Calculated properties

According to r²SCAN, Ir4NiSi2 (R-3m, #166) has a mean density of states in a window of roughly ±0.2 eV centred on EF of 0.554 states/eV per atom.
At the SCAN level, SrPtZn (P63/mmc, #194) (lattice parameters set to BaPtZn values) (remark: doubtful) shows a mean density of states in a window of roughly ±0.2 eV centred on EF of 0.405 states/eV per atom.
According to PBEsol+SOC, IrCuAl2 (Fm-3m) has a mean density of states in a window of roughly ±0.2 eV centred on EF of 0.367 states/eV per atom.
At the HSE level, Hg2Cu3 (C2/m) shows a mean density of states in a window of roughly ±0.2 eV centred on EF of 0.243 states/eV per atom.
At the r²SCAN level, Cu7Al (Fm-3m, #225) (lattice parameters set to Rh7Al values) shows a mean density of states in a window of roughly ±0.2 eV centred on EF of 0.263 states/eV per atom.
According to r2SCAN+SOC, CaTi2Pt2 (I4/mmm, #139) has a mean density of states in a window of roughly ±0.2 eV centred on EF of 0.589 states/eV per atom.
According to r²SCAN, TaCr2 (Fd-3m) (+0.75% biaxial strain in the (111) plane) has a mean density of states in a window of roughly ±0.2 eV centred on EF of 0.860 states/eV per atom, a strain-induced change in total energy of 1.810 meV/atom and an average in-plane stress (σxx + σyy)/2 (tensile > 0) of 2.808 GPa.
According to r2SCAN+SOC, NiAs-type SnCu ((0001) in-plane biaxial strain of +2%, no out-of-plane cell relaxation) has a mean density of states in a window of roughly ±0.2 eV centred on EF of 0.328 states/eV per atom, a ⟨vF⟩ of 11.80 10⁵ m/s, a strain-induced change in total energy of 9.398 meV/atom and an average in-plane stress (σxx + σyy)/2 (tensile > 0) of 3.801 GPa.
According to SCAN, CaYPd4In2 (P-6m2, #187) has a mean density of states in a window of roughly ±0.2 eV centred on EF of 0.494 states/eV per atom.
At the TM level, PtSi4C4Sn (P3m1, #156) ((11-20) in-plane biaxial strain of +1.5%, no out-of-plane cell relaxation) (remark: doubtful: the cell isn't fully relaxed) shows a mean density of states in a window of roughly ±0.2 eV centred on EF of 0.165 states/eV per atom, a strain-induced change in total energy of 7.783 meV/atom and an average in-plane stress (σxx + σyy)/2 (tensile > 0) of 6.589 GPa.
At the GGA-PBEsol level, Al2Cu (C2/m, #12) shows a mean density of states in a window of roughly ±0.2 eV centred on EF of 0.306 states/eV per atom, a directionally averaged bare plasma frequency of 8.305 eV and a mean ρ0 × λ over crystal directions of 8.178 10⁻¹⁶ Ω m².
At the GGA-PBEsol level, Ga2AlNAs2 (Cm, #8) shows a mean density of states in a window of roughly ±0.2 eV centred on EF of 0.035 states/eV per atom, a Voigt–Reuss–Hill shear modulus of 50.41 GPa, a Hill-averaged Young's modulus of 127.5 GPa, a νH of 0.265, a longitudinal wave velocity of the polycrystalline aggregate of 5.598 km/s and a transverse wave speed cT in a polycrystalline solid of 3.167 km/s.